InGaZnO₄ in the amorphous phase, In atom (neighbours O at 2.10, 2.17, 2.19, 2.21, 2.25 and 2.34 Å; nearest metal Ga at 2.97 Å; 4.35 Å from the defect) at an O vacancy (charge +1; the missing O was bonded to 1 Ga and 2 Zn; nearest metals Ga at 1.7 Å, Zn at 2.1 Å, Zn at 2.4 Å, Ga at 3.2 Å and Ga at 3.4 Å) by r2SCAN meta-GGA (remark: not checked against measurements; a learned potential made the glass; it may ionize in a larger cell; this method's Ga and In couplings were 30 to 70% too small in two measured radicals; the isotropic part lacks core polarization; this form is never the stable one in HSE06) -> ¹¹⁵In hyperfine tensor average (Axx + Ayy + Azz)/3 67.8 MHz, weakest principal hyperfine coupling to the indium-115 nucleus 67.1 MHz, intermediate-magnitude principal value of the ¹¹⁵In hyperfine tensor 67.3 MHz, largest-magnitude principal value of the ¹¹⁵In hyperfine tensor 68.8 MHz
amorphous In-Ga-Zn oxide (In:Ga:Zn = 2:1:2), In atom (neighbours O at 2.13, 2.13, 2.16, 2.21, 2.21 and 2.42 Å; nearest metal In at 3.16 Å; 4.59 Å from the defect) at an O vacancy (charge +1; the missing O was bonded to 1 In, 1 Ga and 1 Zn; nearest metals Zn at 1.8 Å, In at 1.9 Å, Ga at 2.4 Å, Zn at 3.0 Å and In at 3.3 Å) by r2SCAN meta-GGA (remark: not checked against measurements; a learned potential made the glass; this method's Ga and In couplings were 30 to 70% too small in two measured radicals; the isotropic part lacks core polarization; this form is never the stable one in HSE06) -> ¹¹⁵In hyperfine tensor average (Axx + Ayy + Azz)/3 74.8 MHz, weakest principal hyperfine coupling to the indium-115 nucleus 72.7 MHz, intermediate-magnitude principal value of the ¹¹⁵In hyperfine tensor 73.1 MHz, largest-magnitude principal value of the ¹¹⁵In hyperfine tensor 78.5 MHz